Simulation summary

## Ga2CuMg(041) slab in #63
r2SCAN results
work function: 4.03 eV

## W2O9B2 in #167
DD-r²SCANH with spin-orbit coupling results
calculated band gap: 3.93 eV

## ZnTl2B2O5 in #5
HSE06 results
calculated band gap: 3.78 eV

## WHf3C4 in #194, substrate: GaN(0001)
r2SCAN results
strain at the best simple match to GaN(0001): 0.7 %
strain at the best match to GaN(0001) that keeps its symmetry: 0.7 %
strain at the best simple match to GaN(0001) that keeps its symmetry: 0.7 %
smallest cell that fits GaN(0001) within 2%: 9 Å²

## Al2ScLuO6 in #11
HSE06 results
calculated least direct gap: 6.93 eV
density: 6.39 g/cm³
energy above competing phases: 40 meV/atom

## ZnSr2O3 in #71, O interstitial
r2SCAN results
remark: may include the filling of a band
binding energy of one added O atom: 0.44 eV

## CaTlCsSi4O10 in #2
HSE06 results
calculated least direct gap: 5.27 eV

## RbCuO4H4 in #38
HSE06 results
calculated band gap: 3.19 eV